First-principles data

compound & symmetry & system & method & energy difference ΔE with respect to the unstrained lattice [meV/atom] & uniaxial stress σ (positive in tension) [GPa] \\
\hline
anatase hafnium oxide & - & -2% axial strain in the [001] direction & GGA-PBEsol & 2.679 & -2.937 \\
tetragonal CeFeGe3 & #107 & -2% axial strain in the [001] direction & LDA & 3.480 & -2.722 \\